According to r2SCAN+rVV10, the (010) surface of ZnTiN2 in Pna21 (13.0 Å film) has an electron affinity χ of 2.5 eV.
At the HSE level, an α-sodium metavanadate(001) slab (film 11.1 angstroms in thickness) shows an electron affinity χ of 3.3 eV.
At the HSEsol level, a CsClF6(11-20) slab in R-3, rhombohedral (film 7.9 angstroms in thickness) shows an electron affinity χ of 4.3 eV.
According to DFT-LDA, a 2D sheet of Ga2TeS (remark: doubtful) has an electron affinity χ of 4.2 eV.
At the r2SCAN+rVV10 level, a 2D sheet of N2SI2 in P21/c, monoclinic (2 layers thick) shows an electron affinity χ of 3.9 eV.
At the GGA-PBEsol level, a Sn2SiGe3(100) slab in I-4m2, tetragonal (6.3 Å layer with hydrogen surface passivation) shows an electron affinity χ of 3.7 eV.
According to r²SCAN, a Ba2Zn2PAsO(010) slab in Cm, monoclinic (film 8.1 angstroms in thickness) has an electron affinity χ of 2.5 eV.
According to HSEsol, an In5PAs3Sb(010) slab in Imm2, orthorhombic (film 8.7 angstroms in thickness) has an electron affinity χ of 3.9 eV.
According to SOGGA, a Ga3Al2Sb5(100) slab in C2, monoclinic (film 4.8 angstroms in thickness) has an electron affinity χ of 4.3 eV.
At the DFT-LDA level, a Ba2TlPCl2(11-20) slab in P-6m2, hexagonal (film 6.7 angstroms in thickness) shows an electron affinity χ of 2.9 eV.
At the GGA-PBEsol level, the (100) surface of Hg3SSe2 in Cmc21 (6.4 Å film) shows an electron affinity χ of 4.5 eV.
At the PBEsol+D3(BJ) level, the (10-10) surface of CaZnO2 in P3121 (11.0 Å film) shows an electron affinity χ of 2.2 eV.
According to HSE, the (110) surface of RuOsTe4 in P2/m (12.8 Å film) has an electron affinity χ of 3.9 eV.
According to r²SCAN, a Bi2Se2Te(100) slab in Immm, orthorhombic (film 12.7 angstroms in thickness) has an electron affinity χ of 4.2 eV.
At the r²SCAN level, a Ge2Si7C(11-20) slab in R3m, rhombohedral (film 3.7 angstroms in thickness) shows an electron affinity χ of 4.6 eV.
According to SOGGA, a sheet of TiPtSe4 in C2/m (2 layers) has an electron affinity χ of 4.8 eV.